Computed values

According to r²SCAN+rVV10, Br2Cs2I4Ta (C2/m) has a cell volume per atom of 39.7 Å^3/atom. At the r²SCAN level, the Ta-Fe-Ni compound Ta2FeNi9 (P4/mmm) shows an average volume of tantalum atoms by Bader partitioning of 12.3 Å^3, an average volume of iron atoms by Bader partitioning of 10.5 Å^3 and an average volume of nickel atoms by Bader partitioning of 11.7 Å^3. According to r²SCAN, Nd7VO4Se8 (Pbam) has a c-axis hole mass m_h,c of 8.3 m_0 and a m*_h,b of 46 m_0. At the r²SCAN level, the thallium iron sulfide Tl2Fe3S4 (Ibam) shows a net magnetization of 0.00 μ_B/atom. At the r²SCAN+rVV10 level, the sodium gallium bromide NaGa2Br3 (I4/mmm) shows an EFG V_zz (Na) of -0.59 ×10²¹ V/m², an asymmetry parameter η of the Na EFG tensor of 0.00, a magnitude of the Na quadrupole coupling constant of 1.49 MHz, a maximum sodium nuclear quadrupole resonance (NQR) frequency of 0.744 MHz, an EFG V_zz (Ga) of 1.08 ×10²¹ V/m² and an asymmetry parameter η of the Ga EFG tensor of 0.00. According to r²SCAN+rVV10, NaCaPuBr6 (P-31c) has a net magnetization of 0.56 μ_B/atom. According to r²SCAN, Fr3Na2F5 (I4/mmm) has an energy above hull (E_hull) of 17 meV per atom, a density of 6.04 g/cm^3 and a DFT+SOC formation energy of -2.822 eV per atom. According to r²SCAN, the gold tin germanide Au3Sn2Ge2 (C2/m) has an average volume of gold atoms by Bader partitioning of 24.4 Å^3, an average volume of tin atoms by Bader partitioning of 21.7 Å^3 and an average volume of germanium atoms by Bader partitioning of 18.1 Å^3. According to r²SCAN, the Y-Sc-Au compound YSc2Au2 (P4/mbm) has an EFG V_zz (Y) of 9.19 ×10²¹ V/m², an asymmetry parameter η of the Y EFG tensor of 0.00, an EFG V_zz (Sc) of 2.45 ×10²¹ V/m², an asymmetry parameter η of the Sc EFG tensor of 0.80, a magnitude of the Sc quadrupole coupling constant of 13.0 MHz and a maximum scandium nuclear quadrupole resonance (NQR) frequency of 2.60 MHz. At the r²SCAN level, O5Se2Tl2 (P1) shows a number of electrons in occupied 6s states per Tl atom of 1.9, a DOS-weighted average of E − E_VBM over occupied Tl 6s states of -2.67 eV, a number of electrons in occupied 6p states per Tl atom of 0.6, a DOS-weighted average of E − E_VBM over occupied Tl 6p states of -2.56 eV, a number of electrons in occupied 4p states per Se atom of 2.2 and a DOS-weighted average of E − E_VBM over occupied Se 4p states of -4.80 eV. According to r²SCAN, Sc2AsTe (R3m) has a L* of 68, a CIELAB a* (+ red, − green) of -1, a CIELAB b* (+ yellow, − blue) of -1 and a chroma C* of 1. At the r²SCAN level, Bi11O20P (P1) shows a cell volume per atom of 16.9 Å^3/atom. At the r²SCAN level, the vanadium palladium carbide V3PdC (C2/m) shows a ΔH_f of -0.34 eV per atom. At the r²SCAN level, LaHfPd2 (P4/mmm) shows an EFG V_zz (La) of -23.4 ×10²¹ V/m², an asymmetry parameter η of the La EFG tensor of 0.00, a magnitude of the La quadrupole coupling constant of 116 MHz, a maximum lanthanum nuclear quadrupole resonance (NQR) frequency of 25.0 MHz, an EFG V_zz (Hf) of 14.5 ×10²¹ V/m² and an asymmetry parameter η of the Hf EFG tensor of 0.00. According to r²SCAN, the barium gold germanide BaAuGe2 (Cmcm) has a density of states at the Fermi level with spin-orbit coupling of 0.40 per eV per atom. According to r²SCAN, the yttrium rhodium antimonide Y4Rh7Sb6 (Im-3m) has a cell volume per atom of 19.7 Å^3/atom. According to HSE06, the potassium neptunium plutonium oxide K2NpPuO6 (Fm-3m) has a theoretical smallest direct gap of 3.01 eV. At the r²SCAN level, the La-Rh-Ag compound La2Rh2Ag (P4/mbm) shows an EFG V_zz (La) of -9.37 ×10²¹ V/m², an asymmetry parameter η of the La EFG tensor of 0.64, a magnitude of the La quadrupole coupling constant of 46.7 MHz, a maximum lanthanum nuclear quadrupole resonance (NQR) frequency of 9.58 MHz, an EFG V_zz (Rh) of 10.9 ×10²¹ V/m² and an asymmetry parameter η of the Rh EFG tensor of 0.28. According to r²SCAN+rVV10, BaCa3Ni2 (C2/m) has a K_0 of 19 GPa. At the r²SCAN level, the barium rhodium copper antimonide Ba2RhCu3Sb4 (P-4m2) shows an unscreened plasma energy of the conduction electrons of 3.61 eV, a smallest principal Drude plasma energy ħω_p of 1.72 eV, a ħω of the lowest plasmon of 12.32 eV, a LSPR quality factor −ε′/ε″ (λ = 633 nm) of 0.28, a solar energy absorption of an opaque layer of 44 % and a visible light transmission (VLT) through a 10 nm film of 45 %. At the r²SCAN+rVV10 level, 2H-lanthanum(II) bromide shows a highest spin moment in any atom-centred sphere of 0.34 μB. At the r²SCAN level, WMnRhIr (Pmmm) shows an EFG V_zz (Rh) of 3.01 ×10²¹ V/m² and an asymmetry parameter η of the Rh EFG tensor of 0.21. At the r²SCAN level, HfMoN (P4/nmm) shows an average interband ε₂ between 800 and 2500 nm of 15. At the r²SCAN level, MnSc2Se4 (C2/m) shows a Pugh's ratio B/G of 1.78, a longitudinal acoustic velocity of 4.55 km s⁻¹, a transverse speed of sound of 2.58 km s⁻¹, a v_m of 2.87 km s⁻¹, a Debye temp. of 300 K and a minimum lattice thermal conductivity of 0.67 W/(m·K).